formula, space group, system, functional, remark, surface energy [J/m²]
Na₂KCsTe₂, P3̄m1, "(112̄0) facet, 10.7 Å film", MACE-MPA-0 (machine-learned potential), -, 0.28
In₂CuPSe₂, I4̄m2, "(100) facet, 6.2 Å film", SevenNet-0 (machine-learned potential), -, 0.41
W₃Nb₅, P4/mmm, "(110) facet, 6.8 Å film", r2SCAN+SOC, -, 2.75
Cu₂NiMn, I4/mmm, "(100) facet, 3.5 Å film", DFT-LDA, doubtful: it includes the strain energy of another functional's geometry, 2.30
VAgCs₂S₄, Fddd, "(010) facet, 13.9 Å film", GGA-PBEsol, -, 0.22
In₇Ir₂Ca, I4/mmm, "(100) facet, 4.6 Å film", MACE-MPA-0 (machine-learned potential), -, 0.70
TiScGe₄, Amm2, "(010) facet, 7.5 Å film", r2SCAN meta-GGA, -, 1.54
Rh₅NbZr₆, Immm, "(001) facet, 13.7 Å film", PET-OMat-S (machine-learned potential), -, 1.40
ZnRuSc₄, P4/mmm, "(101) facet, 12.4 Å film", OFR2, doubtful: it includes the strain energy of another functional's geometry, 1.61
SnGa₆, P4/nbm, "(100) facet, 8.6 Å film", HSE03, doubtful: it includes the strain energy of another functional's geometry, 0.57
OsAl2, I4/mmm, "(100) surface, 9.5 Å film", GGA-PBEsol, -, 2.98
Mo₂W₃, Fmmm, "(010) facet, 8.9 Å film", GGA-PBEsol, -, 3.40
YLuO3, R-3, "(0001) surface, 5.0 Å film", HSE06 hybrid DFT, -, 1.41
SrNiAl2, R3m, "(11-20) surface, 6.3 Å film", r2SCAN meta-GGA, -, 1.06
Au4Ag3Sn2, C2/m, "(100) surface, 17.5 Å film", GGA-PBEsol, -, 0.83
GaBAs2, P3m1, "(11-20) surface, 7.3 Å film", GGA-PBEsol, -, 0.48
Pd4Au5, Immm, "(001) surface, 11.9 Å film", GGA-PBEsol, -, 1.81
NiCoSi, Pnma, "(110) facet, 8.8 Å film", HSE06 hybrid DFT, doubtful: it includes the strain energy of another functional's geometry, 0.62
Au₄Pd₃Y, I4/mmm, "(100) facet, 8.1 Å film", HSE12, doubtful: it includes the strain energy of another functional's geometry, 1.12
ZnAs2, P21/c, "(001) surface, 3.9 Å film", r2SCAN meta-GGA, -, 0.53
Nb10C7, C2/m, "(110) surface, 9.7 Å film", GAM, doubtful: it includes the strain energy of another functional's geometry, 3.51
RhHf₅Sb₂, I4/mcm, "(101) facet, 9.8 Å film", GGA-PBEsol, -, 1.69
Al₃ZnSc₃Ge₂, P6̄2m, "(101̄0) facet, 17.6 Å film", GGA-PBEsol, -, 1.33
KLiZnO2, C2/m, "(110) surface, 9.4 Å film", MACE-MPA-0 (machine-learned potential), -, 0.81